PBEsol on rescaled r²SCAN geometries (VASP) gives substitutional Se on the Si site at the (5,3) triple Shockley stacking fault on the (0001) plane in SiC (P63mc) (4H structure, Zhdanov indices listed towards the silicon face, 0 charge state, its cubic site in the unfaulted crystal taken as zero) (remark: not checked against measurements; a lower structure may be missing) a relative defect energy ΔE at a cubic (k) site 0.9 Å from the fault mid-plane towards the anion-polar face of 0.110 eV, an E_seg (hexagonal stacking, 1.6 Å from the fault midplane toward the cation face) of 0.274 eV and a site energy ΔE in a cubic stacking environment, 4.1 Å from the centre of the planar defect towards the cation-terminated face of -0.030 eV.